vacuum-separated HfO2 (001) slab containing 6 cation planes and constructed from the non-centrosymmetric orthorhombic structure (space group Pca2_1), polar axis c, 1×2 cell, with 2 × (OH⁻ added on the positive face and H⁺ added on the negative face), doped with 1 Al for Hf and 1 F for O per 52 Å² cell, dopants in the outermost cation layer at the polarization's positive face by one-shot HSE06 on r2SCAN+rVV10 orbitals and geometries (remark: not checked against measurements) -> solution energy (taking up corundum and HF and giving off monoclinic HfO2 and H2O) -1.159 eV per Al